First-principles data

When V7ZnO17 [P-1, triclinic] is calculated with r2SCAN+U, the density is 3.24 g/cm³ and the energy above competing phases is 16 meV/atom. When the (001) surface plane of Ir2BaB2 [I4/mmm, tetragonal] (differently terminated) is calculated with r2SCAN+rVV10, the surface energy is 1.3 J/m². When AlRbSe2 [C2/c, monoclinic] is calculated with r2SCAN+rVV10, the formation energy is -1.3 eV per atom. When Ru11HClO47 [P1, triclinic] is calculated with rev-vdW-DF2, the density is 3.35 g/cm³ and the energy above competing phases is 29 meV/atom.